Calculated properties

| compound | symmetry | method | result | experimental value |
|---|---|---|---|---|
| La$_{2}$AgSb$_{3}$O$_{11}$ | Pn$\bar{3}$ | PBEsol | crystal density 6.98 g/cc; formation energy ΔE$_{cp}$ relative to the most competing phases 52 meV/atom | - |
| Ba4ZrSe6 | R-3c | r²SCAN | crystal density 5.22 g/cc; formation energy ΔE$_{cp}$ relative to the most competing phases -15 meV/atom; cohesive energy 4.84 eV per atom | - |
| MgHg4SeS4 | P1 | r2SCAN+rVV10 | crystal density 6.71 g/cc; cohesive energy 2.45 eV per atom | - |
| Zn5InTe6 | R3m | r²SCAN | crystal density 5.75 g/cc; formation energy ΔE$_{cp}$ relative to the most competing phases 33 meV/atom; DOS at E$_{F}$ 0.09 per eV per atom | - |
| NiCuBi6 | Pmn21 | r²SCAN | crystal density 10.10 g/cc; formation energy ΔE$_{cp}$ relative to the most competing phases 89 meV/atom; cohesive energy 2.69 eV per atom; DOS at E$_{F}$ 0.30 per eV per atom | - |
| iron arsenide (FeAs$_{3}$) | P2$_{1}$/c | r²SCAN | crystal density 6.63 g/cc; formation energy ΔE$_{cp}$ relative to the most competing phases 44 meV/atom; cohesive energy 3.38 eV per atom | - |
| Mg25SnSe27 | Imm2 | r2SCAN+rVV10 | crystal density 4.31 g/cc; formation energy ΔE$_{cp}$ relative to the most competing phases 24 meV/atom; cohesive energy 3.69 eV per atom | - |
| CsIr2Al9 | I41/amd | r²SCAN | crystal density 5.95 g/cc; formation energy ΔE$_{cp}$ relative to the most competing phases 129 meV/atom; cohesive energy 4.31 eV per atom; DOS at E$_{F}$ 0.33 per eV per atom | - |
| SrCd$_{11}$Zn$_{11}$BeO$_{24}$ | P1 | B3LYP | crystal density 5.92 g/cc | - |
| rubidium copper selenide (RbCuSe) | Cmcm | r2SCAN+rVV10 | crystal density 3.97 g/cc; formation energy ΔE$_{cp}$ relative to the most competing phases -6 meV/atom; cohesive energy 3.35 eV per atom | - |
| wurtzite BP | - | r²SCAN | crystal density 2.97 g/cc; formation energy ΔE$_{cp}$ relative to the most competing phases 14 meV/atom; cohesive energy 5.26 eV per atom | BP (F-43m): cohesive energy 984 kJ/mol (heats of formation); BP (cubic, F-43m): density 2.97 g/cm³ |
| Sr$_{2}$CBi | I$\bar{4}$2d | r2SCAN+rVV10 | crystal density 5.58 g/cc; formation energy ΔE$_{cp}$ relative to the most competing phases 73 meV/atom; cohesive energy 4.24 eV per atom | - |
| Tl2Ir2O7 | Fd-3m | r²SCAN | crystal density 11.25 g/cc; formation energy ΔE$_{cp}$ relative to the most competing phases -51 meV/atom; cohesive energy 4.41 eV per atom; DOS at E$_{F}$ 0.28 per eV per atom | - |
| intermetallic ScZrMnAl$_{3}$ | P6$_{3}$mc | r²SCAN | crystal density 4.28 g/cc; formation energy ΔE$_{cp}$ relative to the most competing phases 11 meV/atom; cohesive energy 4.47 eV per atom; DOS at E$_{F}$ 0.41 per eV per atom | - |
| BaPbSnTeSe$_{2}$ | Pmn2$_{1}$ | r2SCAN+rVV10 | crystal density 6.35 g/cc; formation energy ΔE$_{cp}$ relative to the most competing phases 52 meV/atom; cohesive energy 3.87 eV per atom | - |
| W$_{2}$Te$_{3}$Se | Cmce | r2SCAN+rVV10 | crystal density 9.35 g/cc; formation energy ΔE$_{cp}$ relative to the most competing phases 35 meV/atom; cohesive energy 4.71 eV per atom | - |